GGA-PBE gives WTaN2(11-20) surface in P-6m2 (8.7 Å thick film) a density of states within about 0.2 eV of the Fermi level of 0.359 states/eV per atom.

GGA-PBEsol predicts that cesium graphite(10-10) surface in P6/mmm (12.9 Å thick film) has a surface energy of 2.6 J/m2.

GGA-PBEsol gives orthorhombic osmium diboride(100) surface (4.3 Å thick film) a density of states within about 0.2 eV of the Fermi level of 0.409 states/eV per atom.

HSE06@PBE gives tantalum pentoxide(010) surface in Pmmn (13.0 Å thick film) an electron affinity of 4.0 eV. When Ta2O5 (phase not stated) is measured, the electron affinity is 3.3 eV.